First-principles data

We ran HSE06 on O interstitial near the SiO₂/Si₃N₄ interface (on the a-Si₃N₄ side, 2.9 Å from interface 1, bonds to Si: 2 at charge +1, 2 at charge -2) (remark: one site in one model; a metastable level; includes a wider rearrangement of the stack; not converged with the cell's size; this method missed its lab check; includes rebonding) and found that its E − EV of amorphous Si₃N₄ for the vertical -1 → -2 transition is 4.37 eV, its E_rel (q: -1 → -2, after the vertical transition) is 1.53 eV, its E − EV of amorphous Si₃N₄ for the vertical -2 → -1 transition is 0.68 eV, its E_rel (q: -2 → -1, after the vertical transition) is 2.16 eV and its mass-weighted atomic displacement on charge capture or emission, ΔQ (-1/-2) is 14.6 amu^½ Å.